compound & symmetry & system & method & remark & result \\
\hline
InGaZnO₄ & P2/m, #10 & N_O-V_In associate, with its cations ordered, in its lowest form at each charge & HSE06 & the supercell may bias an open shell's anisotropy; not checked against measurements & slope of the formation energy with tensile biaxial strain in the (001) plane (charge +1, Fermi level at the valence band top) 120 meV/%; slope of the formation energy with tensile strain under uniaxial stress along [100] (charge +1, Fermi level at the valence band top) -29 meV/% \\
monoclinic HfO₂ & - & Mn_Hf center, charge -1, spin 2, about C1 symmetry, nucleus: Hf with 7 O at 2.04 to 2.27 Å, 3.3 Å from the atom with the most spin & HSE06 & - & net spin on the atom (in its Voronoi cell) 0.004 electrons; net d spin on the atom (in its PAW sphere) 0.004 electrons \\
Si(111) with one H bonded to every outermost Si atom & - & etch step Cl2(g) → Cl (on a further Si) + Cl (on its neighbour Si), with the surface's Si-Si and Si-Si and Si-H parted (the first reaction of Cl2 near the Si-Si back bond of (*Si)3SiH), 1.15 nm² cell & RPBE//r²SCAN+rVV10 & not checked against measurements & adsorption energy before reaction (negative if bound) 0.15 eV; reaction energy (from the separated reactants to the product) -0.40 eV \\
near-interface Si dangling-bond defect (two Ge neighbors, one Si neighbor) in HfO₂/SiO₂/strained Si₀.₇₅Ge₀.₂₅(001) (lattice-matched in plane to Si) & - & 0.6 Å into the Si0.75Ge0.25 from interface 4, the lower (001) face of Si0.75Ge0.25 against SiO2, total charge 0, reaction: Si• + H2 → Si-H + H & r²SCAN+rVV10 & one path at one site in one model; the released atom ends up bonded, not free; an end point may not be fully relaxed; the path dips below its end; the same calculation in HSE06 missed its lab check & energy of the final state relative to the neutral dangling bond alone and H2 in the gas 0.76 eV \\
adsorbate-free Ir (111) facet & - & C atom (in C4CrO4; bonded to O and Cr, and to Ir of the surface) of reacted Cr(CO)6 (split into C4CrO4 (on Ir) and 2 × CO (on Ir)), coverage 0.98 per nm² & r²SCAN on r²SCAN+rVV10 geometries & other products may be lower & Bader charge of C (ground state) 0.80 e; Bader charge of C (with the core hole, counting its charge) 0.13 e; adsorbate's gain of Bader electrons with the core hole (which overstates the charge transfer) 1.02 \\
bare Cu(111) & - & surface Cu atom (bonded to 9 Cu, and to Cl of the adsorbate; level with the adsorbate-free surface's top heavy atom; one of 9 alike) beside reacted SbCl3 (split into Sb (on Cu) and 3 × Cl (on Cu)), coverage 1.14 per nm² & r²SCAN+rVV10 & other products may be lower & shortest bond length Cu-Cu 2.47 Å; longest bond length Cu-Cu 2.58 Å; bond length Cu-Cl (to the adsorbate) 2.37 Å \\
methylated amorphous SiO₂ with 2.8 × 10¹⁴ Si-CH₃/cm² and 1.4 × 10¹⁴ OH/cm² (SiOCH model) & - & reaction OH* + phenol → OPh* + H2O, 1.45 nm² cell & ωB97M-V//r²SCAN+rVV10 with a CCSD(T) cluster correction & r2SCAN+rVV10 missed its lab check on barriers; one patch of a glass that a learned potential made; the slab may have a lower form & transition-state energy (relative to the separated reactants) 0.68 eV \\
aqueous [Ga(C3H4N2)(OH)(H2O)4]²⁺ & - & octahedral, singlet, ligand bound by 1 ring N, protonated at ring N; ligand, in any protonation state: pyrazole & B3LYP-D4/C-PCM with 12 explicit outer waters & - & mean bond length from Ga to the ligand's ring N 2.050 Å; mean bond length from Ga to hydroxide 1.906 Å; mean bond length from Ga to water 2.045 Å; number of hydrogen bonds donated to the outer waters 10; number of hydrogen bonds accepted from the outer waters 4 \\